AgPt₅Si (space group No. 123) | DFT-r2SCAN | total magnetic moment per atom 0.00 μB per atom
Mg₂BaF₆ (space group No. 123) | DFT-r2SCAN | total magnetic moment per atom 0.00 μB per atom
Zn3BeS4 (space group I-42m) | DFT-r2SCAN | total magnetic moment per atom 0.00 μB per atom
Hf₂CN (space group No. 166) | DFT-PBEsol | total magnetic moment per atom 0.00 μB per atom
Fe₄BaCsAs₄ (space group No. 123) | DFT-r2SCAN | total magnetic moment per atom 0.00 μB per atom
CoAs2O6 (space group P-31m) | DFT-r2SCAN | total magnetic moment per atom 0.00 μB per atom
HfRbF₅ (space group No. 64) | DFT-r2SCAN | total magnetic moment per atom 0.00 μB per atom
SnCo₁₅Mg₁₆Ge₁₆ (space group No. 121) | DFT-r2SCAN (remark: the magnetic order is undecided) | total magnetic moment per atom 0.00 μB per atom